HSE06 on r²SCAN geometries gives the (0001) Shockley partial with b = 1/3⟨1-100⟩ and 30° character in OZn (space group P6_3mc, #186) (Burgers vector 1/3⟨1-100⟩, line along ⟨11-20⟩, glide plane (0001), core structure: glide set, unreconstructed, dipole array with cores 15 Å apart) (remark: this method missed its lab check) a highest filled level above the bulk valence band (over both cores, with a bulk gap of 2.54 eV) of 1.05 eV and a lowest empty level above the bulk valence band (over both cores, with a bulk gap of 2.54 eV) of 2.29 eV.
DFT-r2SCAN gives the non-dissociated screw dislocation in GaSb (space group F-43m, #216) (Burgers vector 1/2⟨110⟩, line along ⟨110⟩, lowest core structure found, dipole array with cores 21 Å apart) (remark: the same calculation in HSE06 missed its lab check) a highest filled level above the bulk valence band (with a bulk gap of 0.42 eV) of 0.08 eV and a lowest empty level above the bulk valence band (with a bulk gap of 0.42 eV) of 0.34 eV.
dielectric-dependent r²SCAN hybrid on r²SCAN geometries predicts that the 30° Shockley partial dislocation in InP (space group F-43m, #216) (Burgers vector 1/6⟨112⟩, line along ⟨110⟩, glide plane (111), core structure: glide set, with its core atoms paired along the line, dipole array with cores 20 Å apart) (remark: the same calculation in HSE06 missed its lab check) has a highest filled level above the bulk valence band (over both cores, with a bulk gap of 1.5 eV) of 0.52 eV and a lowest empty level above the bulk valence band (over both cores, with a bulk gap of 1.5 eV) of 1.46 eV.
DFT-r2SCAN gives the 30° Shockley partial dislocation in AsIn (space group F-43m, #216) (Burgers vector 1/6⟨112⟩, line along ⟨110⟩, glide plane (111), core structure: glide set, with its core atoms paired along the line, dipole array with cores 21 Å apart) (remark: the same calculation in HSE06 missed its lab check; the cell has little or no gap, so it may not be converged; bands overlap or are partly filled) a highest filled level above the bulk valence band (over both cores, with a bulk gap of 0.08 eV) of 0.17 eV and a lowest empty level above the bulk valence band (over both cores, with a bulk gap of 0.08 eV) of 0.15 eV.
DFT-r2SCAN predicts that the threading mixed (a+c) dislocation in GaN (space group P63mc) (Burgers vector 1/3⟨11-23⟩, line along [0001], glide plane (1-100), lowest core structure found, dipole array with cores 17 Å apart) (remark: the same calculation in HSE06 missed its lab check) has a highest filled level above the bulk valence band (with a bulk gap of 2.37 eV) of 0.50 eV and a lowest empty level above the bulk valence band (with a bulk gap of 2.37 eV) of 1.98 eV.
HSE06 on r²SCAN geometries gives the vacancy Frank partial in BP (space group F-43m, #216) (Burgers vector 1/3⟨111⟩, line along ⟨110⟩, fault plane (111), core structure: 5/7 ring, with every atom fourfold, dipole array with cores 13 Å apart) (remark: this method missed its lab check; the cell has little or no gap, so it may not be converged; an electronic state is unsure) a highest filled level above the bulk valence band (over both cores, with a bulk gap of 1.96 eV) of 0.55 eV and a lowest empty level above the bulk valence band (over both cores, with a bulk gap of 1.96 eV) of 0.88 eV.
dielectric-dependent r²SCAN hybrid on r²SCAN geometries predicts that the non-dissociated 60° dislocation in GaP (space group F-43m, #216) (Burgers vector 1/2⟨110⟩, line along ⟨110⟩, glide plane (111), core structure: glide set, with a 5/7 ring and a single period, dipole array with cores 19 Å apart) (remark: the same calculation in HSE06 missed its lab check) has a highest filled level above the bulk valence band (over both cores, with a bulk gap of 2.35 eV) of 0.27 eV and a lowest empty level above the bulk valence band (over both cores, with a bulk gap of 2.35 eV) of 1.60 eV.
dielectric-dependent r²SCAN hybrid on r²SCAN geometries predicts that the non-dissociated screw dislocation in Ge (space group Fd-3m, #227) (Burgers vector 1/2⟨110⟩, line along ⟨110⟩, core structure: shuffle set, in the middle of a six-membered ring, dipole array with cores 19 Å apart) (remark: the same calculation in HSE06 missed its lab check; the cell has little or no gap, so it may not be converged; an electronic state is unsure) has a highest filled level above the bulk valence band (with a bulk gap of 0.59 eV) of 0.10 eV and a lowest empty level above the bulk valence band (with a bulk gap of 0.59 eV) of 0.25 eV.
DFT-r2SCAN predicts that the threading mixed (a+c) dislocation in InN (space group P63mc) (Burgers vector 1/3⟨11-23⟩, line along [0001], glide plane (1-100), lowest core structure found, dipole array with cores 19 Å apart) (remark: the same calculation in HSE06 missed its lab check; the cell has little or no gap, so it may not be converged) has a highest filled level above the bulk valence band (over both cores, with a bulk gap of 0.08 eV) of 0.28 eV and a lowest empty level above the bulk valence band (over both cores, with a bulk gap of 0.08 eV) of 0.31 eV.
HSE06 on r²SCAN geometries predicts that the 30° Shockley partial in BN (space group F-43m) (Burgers vector 1/6⟨112⟩, line along ⟨110⟩, glide plane (111), core structure: shuffle set, without the glide set's core column, dipole array with cores 12 Å apart) (remark: this method missed its lab check) has a highest filled level above the bulk valence band (over both cores, with a bulk gap of 5.79 eV) of 0.44 eV and a lowest empty level above the bulk valence band (over both cores, with a bulk gap of 5.79 eV) of 2.65 eV.
DFT-r2SCAN gives the positive Frank partial dislocation in Si (space group Fd-3m, #227) (Burgers vector 1/3⟨111⟩, line along ⟨110⟩, fault plane (111), core structure: 5/7 ring, with every atom fourfold, dipole array with cores 19 Å apart) (remark: the same calculation in HSE06 missed its lab check) a highest filled level above the bulk valence band (with a bulk gap of 0.77 eV) of 0.16 eV and a lowest empty level above the bulk valence band (with a bulk gap of 0.77 eV) of 0.42 eV.
dielectric-dependent r²SCAN hybrid on r²SCAN geometries gives the non-dissociated 60° dislocation in AsGa (space group F-43m, #216) (Burgers vector 1/2⟨110⟩, line along ⟨110⟩, glide plane (111), core structure: glide set, with a 5/7 ring and a single period, dipole array with cores 20 Å apart) (remark: the same calculation in HSE06 missed its lab check) a highest filled level above the bulk valence band (over both cores, with a bulk gap of 1.37 eV) of 0.17 eV and a lowest empty level above the bulk valence band (over both cores, with a bulk gap of 1.37 eV) of 1.09 eV.
dielectric-dependent r²SCAN hybrid on r²SCAN geometries predicts that the 30° Shockley partial dislocation in SZn (space group F-43m, #216) (Burgers vector 1/6⟨112⟩, line along ⟨110⟩, glide plane (111), core structure: glide set, unreconstructed, dipole array with cores 18 Å apart) (remark: the same calculation in HSE06 missed its lab check) has a highest filled level above the bulk valence band (over both cores, with a bulk gap of 3.95 eV) of 1.06 eV and a lowest empty level above the bulk valence band (over both cores, with a bulk gap of 3.95 eV) of 3.59 eV.
DFT-r2SCAN predicts that the non-dissociated screw dislocation in AlP (space group F-43m, #216) (Burgers vector 1/2⟨110⟩, line along ⟨110⟩, core structure: glide set, reconstructed with a double period, dipole array with cores 19 Å apart) (remark: the same calculation in HSE06 missed its lab check) has a highest filled level above the bulk valence band (with a bulk gap of 1.92 eV) of 0.30 eV and a lowest empty level above the bulk valence band (with a bulk gap of 1.92 eV) of 1.82 eV.
HSE06 on r²SCAN geometries gives the positive Frank partial dislocation in AsB (space group F-43m, #216) (Burgers vector 1/3⟨111⟩, line along ⟨110⟩, fault plane (111), lowest core structure found, dipole array with cores 17 Å apart) (remark: this method missed its lab check; the cell has little or no gap, so it may not be converged) a highest filled level above the bulk valence band (over both cores, with a bulk gap of 1.84 eV) of 0.90 eV and a lowest empty level above the bulk valence band (over both cores, with a bulk gap of 1.84 eV) of 1.21 eV.
HSE06 on r²SCAN geometries predicts that the 90° Shockley partial in SiC (space group F-43m) (Burgers vector 1/6⟨112⟩, line along ⟨110⟩, glide plane (111), core structure: glide set, with the double-period reconstruction, dipole array with cores 15 Å apart) (remark: this method missed its lab check) has a highest filled level above the bulk valence band (over both cores, with a bulk gap of 2.23 eV) of 0.55 eV and a lowest empty level above the bulk valence band (over both cores, with a bulk gap of 2.23 eV) of 2.29 eV.